Computed values

FeVMoO7(101) slab (P-1), O (out of FeO2) termination above Mo, 2 O, O, FeO (out of FeO2) and 2 O / r2SCAN+U / outer atoms move out from slab middle (O): -0.31 Å
Mg2Ag2In(20-1) slab (C2/c), Mg termination above Ag2In / r2SCAN / outer atoms move out from slab middle (Mg): 0.10 Å
NaCl-type indium arsenide(100) slab, InAs termination above InAs / r2SCAN / outer atoms move out from slab middle (As): 0.05 Å / outer atoms move out from slab middle (In): -0.13 Å
CsDyZnSe3(130) slab (Cmcm), Zn termination above Cs / r2SCAN+rVV10 / outer atoms move out from slab middle (Zn): -0.48 Å
CaCu2GaF8(11-1) slab (C2/m), half a plane of Ca termination above F / r2SCAN / outer atoms move out from slab middle (Ca): -0.68 Å
alpha-MgPd3 (I4/mmm), (114) surface, ending in MgPd3 over MgPd3 / r2SCAN / outer atoms move out from slab middle (Mg): -0.02 Å / outer atoms move out from slab middle (Pd): -0.03 Å
HgCd7Te8 (F-43m), (110) surface, ending in half a plane of Cd4Te4 over HgCd3Te4 / r2SCAN+rVV10 / outer atoms move out from slab middle (Te): 0.18 Å / outer atoms move out from slab middle (Cd): -0.65 Å
Hf4C3O(201) slab (Cmmm), Hf4C3O termination above Hf4C3O / r2SCAN / outer atoms move out from slab middle (Hf): -0.11 Å / outer atoms move out from slab middle (O): -0.09 Å / outer atoms move out from slab middle (C): 0.02 Å
Ba3Fe2WO9(10-10) slab (P6_3mc), BaO (out of Ba2FeWO2) termination above 2 O, BaFeWO (out of Ba2FeWO2) and 4 O / r2SCAN+U / outer atoms move out from slab middle (O): -0.13 Å / outer atoms move out from slab middle (Ba): -0.22 Å
Ca2Rh2Ga3Sn(010) slab (Cm), Ca2Rh2Ga3Sn termination above Ca2Rh2Ga3Sn / r2SCAN / outer atoms move out from slab middle (Rh): -0.17 Å / outer atoms move out from slab middle (Ca): -0.05 Å / outer atoms move out from slab middle (Sn): 0.21 Å
CaMgGe2O6 (C2/c), (110) surface, ending in O over Ca / r2SCAN / outer atoms move out from slab middle (O): -0.03 Å
sellaite (magnesium fluoride), (100) surface, F termination above Mg / r2SCAN / outer atoms move out from slab middle (F): 0.07 Å
BaIrO2(110) slab (Cmcm), Ba termination above O / r2SCAN / outer atoms move out from slab middle (Ba): -0.24 Å
SbOF3(100) slab (P-1), F termination above F and F / r2SCAN+rVV10 / outer atoms move out from slab middle (F): 0.00 Å
iron monoboride (FeB) (I4_1/amd), (001) surface, Fe termination above B / r2SCAN / outer atoms move out from slab middle (Fe): -0.18 Å
In2Te(021) slab (Cmcm), Te termination above In / r2SCAN+rVV10 / outer atoms move out from slab middle (Te): 0.39 Å
ZnSc2O4(100) slab (Fd-3m), half a plane of Zn termination above Sc2O4 / r2SCAN / outer atoms move out from slab middle (Zn): -0.85 Å
La2ZnAl(001) slab (P4/mmm), half a plane of Zn termination above La / r2SCAN / outer atoms move out from slab middle (Zn): -0.17 Å
AgCoF6(010) slab (P-1), F termination above F and F / r2SCAN+U+rVV10 / outer atoms move out from slab middle (F): -0.03 Å
Zr3Fe(001) slab (C2/m), Zr termination above Zr and Fe / r2SCAN / outer atoms move out from slab middle (Zr): -0.21 Å
TmCo3B2(11-20) slab (P6/mmm), half a plane of Co termination above TmCoB2 / r2SCAN / outer atoms move out from slab middle (Co): -0.10 Å
CaCu2Ge2(103) slab (I4/mmm), Cu termination above Ge / r2SCAN / outer atoms move out from slab middle (Cu): -0.42 Å
Ca2PdAuAl4(010) slab (Amm2), Ca2PdAuAl4 termination above Ca2PdAuAl4 / r2SCAN / outer atoms move out from slab middle (Ca): 0.05 Å / outer atoms move out from slab middle (Pd): -0.11 Å / outer atoms move out from slab middle (Au): -0.08 Å / outer atoms move out from slab middle (Al): -0.06 Å
RuZn3 (I4/mmm), (101) surface, ending in half a plane of Zn over Zn, Zn and Ru / r2SCAN / outer atoms move out from slab middle (Zn): -0.07 Å
L21 Co2ZrAl(100) slab, half a plane of Co termination above ZrAl / r2SCAN / outer atoms move out from slab middle (Co): -0.25 Å
Hf3ZrN4(0001) slab (P6_3/mmc), half a plane of Hf termination above N / r2SCAN / outer atoms move out from slab middle (Hf): -0.19 Å
Ru6AlSi5(100) slab (Immm), Ru6AlSi5 termination above Ru6AlSi5 / r2SCAN / outer atoms move out from slab middle (Ru): -0.07 Å / outer atoms move out from slab middle (Al): 0.13 Å / outer atoms move out from slab middle (Si): -0.01 Å
C15 YRh2(100) slab, half a plane of Y termination above 2 Rh / r2SCAN / outer atoms move out from slab middle (Y): -0.24 Å
dimolybdenum nitride (Mo2N) (Pmmn), (001) surface, N termination above Mo / r2SCAN / outer atoms move out from slab middle (N): -0.11 Å
LaIr2Si (Cmcm), (100) surface, ending in LaIr2Si over LaIr2Si / r2SCAN / outer atoms move out from slab middle (La): -0.07 Å / outer atoms move out from slab middle (Si): 0.10 Å
La5YP6(10-1) slab (C2/m), La5YP6 termination above La5YP6 / r2SCAN+rVV10 / outer atoms move out from slab middle (P): -0.04 Å / outer atoms move out from slab middle (La): -0.05 Å / outer atoms move out from slab middle (Y): -0.23 Å
SrZnPF(101) slab (P4/nmm), Sr termination above ZnF / r2SCAN / outer atoms move out from slab middle (Sr): -0.19 Å